DFT-r2SCAN predicts that monoclinic Br3 Cs5 F1 H1 in Cm, No. 8 has a mean interatomic distance between fluorine and its 6 nearest neighbouring atoms of 3.156 angstrom and a mean interatomic distance between bromine and its 6 nearest neighbouring atoms of 3.596 angstrom.
DFT-PBEsol gives monoclinic F2 H1 Li3 in C2/c, No. 15 a mean interatomic distance between fluorine and its 6 nearest neighbouring atoms of 1.999 angstrom and a mean interatomic distance between hydrogen and its 6 nearest neighbouring atoms of 2.009 angstrom.
DFT-r2SCAN predicts that Cs5HBr2F2 in C2/m has a mean interatomic distance between fluorine and its 6 nearest neighbouring atoms of 3.126 angstrom and a mean interatomic distance between bromine and its 6 nearest neighbouring atoms of 3.543 angstrom.